Calculated properties

crystal	symmetry	method	CIELAB lightness L*	a* value	yellowness (b*)	C*
MnFe₂Si	P4/mmm, No. 123	r²SCAN	81	1	3	3